DFT results

compound	symmetry	system	method	remark	result	experimental value
Ga2SeS	P63mc	sheet, 1 layer	PBE	doubtful	electron affinity 3.96 eV	-
tungsten molybdenum silicide (WMo2Si6)	Immm	(001) slab, film thickness 19.2 Å	PBEsol	-	workfunction 4.88 eV	-
wurtzite SZn	-	Va(S)^{×} center, supercell of 36 atoms	PBE0	-	calculated widest band gap in the vicinity of the Fermi level 3.881 eV; calculated occupied-unoccupied gap 3.881 eV	undoped SZn (2H, P63mc): band gap = 3.91 eV (2 K, gap at Gamma)
cesium phosphide (Cs2P3)	Fmmm	Sr(Cs) center (10-fold site), Sr doping level: 25%	PBEsol	doubtful: the moment doesn't fit the electron count, so bands are partly filled on this k-mesh	total magnetization of the cell 0.765 μ_B; max. atomic spin moment ms 0.056 μ_B	-